## K3HoBi2Se6 (space group C2/m, No. 12)
HSE06 results
remark: 4f levels left out
calculated band gap with SOC: 1.89 eV
calculated Eg^dir (with SOC): 1.97 eV

## TlPbPmBr6 (space group P-31c)
r2SCAN+rVV10 results
remark: 4f levels left out
calculated band gap with SOC: 3.10 eV
calculated Eg^dir (with SOC): 3.10 eV

## Rb3Ce3NpS8 (space group R-3m, No. 166)
r2SCAN+rVV10 results
calculated band gap with SOC: 0.12 eV

## Na3Pm2BiSe6 (space group C2/m, No. 12)
r2SCAN+rVV10 results
remark: 4f levels left out
calculated band gap with SOC: 2.22 eV
calculated Eg^dir (with SOC): 2.30 eV

## Rb2PmBiS4 (space group P2/m)
HSE06 results
remark: 4f levels left out
calculated band gap with SOC: 2.22 eV
calculated Eg^dir (with SOC): 2.38 eV

## PbTm2Se4 (space group Pnma, No. 62)
HSE06 results
remark: 4f levels left out
calculated band gap with SOC: 2.13 eV
calculated Eg^dir (with SOC): 2.34 eV

## half-Heusler YNiBi (space group F-43m, No. 216)
GW (G₀W₀@r2SCAN) results
calculated band gap with SOC: 0.39 eV

## PbSmInBr6 (space group P-31c, No. 163)
r2SCAN+rVV10 results
remark: 4f levels left out
calculated band gap with SOC: 2.61 eV
calculated Eg^dir (with SOC): 2.61 eV